Computed values

crystal  system  theory  remark  result
N2H4 adsorbed on Ir(211) precovered with 1.6 (EtCp) per nm²  1.82 nm² cell  RPBE//rev-vdW-DF2  the same calculation in rev-vdW-DF2 missed its lab check on clean surfaces; the clean surface's cell may differ in width  change in adsorption energy from the clean surface (positive if weaker) 0.50 eV
α-cristobalite SiO2(101) slab bearing 4.9 single silanols (≡Si-OH) per square nanometer of surface  band of the O-H stretch of weakly hydrogen-bonded OH bonded to Si (the lower in wavenumber of 2 such; 2 modes per cell) at the reacting site after the step O-SiMe3* + AlCl3 → O-AlCl2* + SiMe3Cl (earlier: SiMe3(NMe2) binds at O-H and loses NMe2 as HNMe2), cell area 1.6 nm²  rev-vdW-DF2  the product may have lower forms  mean length of the stretching bonds 0.981 Å
bimolecular gas-phase exchange WOF4 + Ga(CH3)3 → WO(CH3)F3 + Ga(CH3)2F  -  transition-state theory with Eckart tunneling on r²SCAN-D4//ωB97X-D3(BJ)  not checked against measurements; a lower saddle may exist  log10 of the rate constant in cm³ molecule⁻¹ s⁻¹ (100 °C, high-pressure limit) -17.3; log10 of the rate constant in cm³ molecule⁻¹ s⁻¹ (200 °C, high-pressure limit) -16.8; log10 of the rate constant in cm³ molecule⁻¹ s⁻¹ (300 °C, high-pressure limit) -16.4; log10 of the rate constant in cm³ molecule⁻¹ s⁻¹ (400 °C, high-pressure limit) -16.1
amorphous oxide with a metal composition of In:Ga:Zn = 10:1:1  In atom (bonded to 5 O; 3.98 Å from the defect) at interstitial H (charge -1; as H on metal; nearest metals Zn at 1.9 Å, Ga at 2.0 Å, In at 2.1 Å, In at 3.1 Å and In at 3.1 Å)  DFT (r2SCAN)  not checked against measurements; a learned potential made the glass; usually not the lowest form at this charge; without the cell's charged background, about 0.2 eV higher per unit of positive charge; with the core hole its sign may differ  initial-state In 1s binding-energy shift (relative to its element's mean in the defect-free film) -0.14 eV; initial-state In 1s binding-energy shift (relative to the same atom without the defect) -0.10 eV
the reaction HCl* → Cl* + H* on Si/Ti-terminated Ti5Si3(0001)  -  harmonic transition-state theory on rev-vdW-DF2  this method missed its lab check on barriers; the program warned about an electronic state; the saddle is mainly another motion than the bond's breaking  log10 of the forward rate constant in s⁻¹ (200 °C) 12.8; log10 of the forward rate constant in s⁻¹ (300 °C) 12.8; log10 of the forward rate constant in s⁻¹ (400 °C) 12.8; log10 of the backward rate constant in s⁻¹ (300 °C, per site at unit coverages) -18.0; log10 of the reaction probability per collision from the gas (300 °C) 0.0
Rh in place of one Mo atom 0.7 Å below the stepped Mo(321) surface  -  RPBE on rescaled rev-vdW-DF2 geometries  the same calculation in rev-vdW-DF2 missed its lab check on pure metals  substitution energy (Rh taken from solid Rh, Mo returned to solid Mo) -0.31 eV; segregation energy (from the like site 4.0 Å deep, negative if this site is favored) -0.78 eV
Cl diffusion along the coincidence interface of Mo(110) with Si-terminated 3C-SiC(111)  matched at 6:5 surface cells, rotated by 19.5°, SiC strained by 2.3% and 0.2%  RPBE  the same calculation in r2SCAN missed its lab check; an idealized interface  activation energy including any defect formation (along [-111]) 2.28 eV; activation energy including any defect formation (along [1-12]) 2.72 eV
Ge-substituted AlSb (F-43m, Sb-site dopant fraction 6.25%, dopant concentration 1.1×10²¹ cm⁻³)  periodic doping, neutral charge state, lattice vectors held at pristine r2SCAN+rVV10 values, SOC off  TASK on r²SCAN geometries  not checked against measurements  Fermi level below the valence band edge (undoped host with as many holes in rigid bands) 0.283 eV; density of states at the Fermi level (undoped host with as many holes in rigid bands) 5.9e+21 per eV per cm³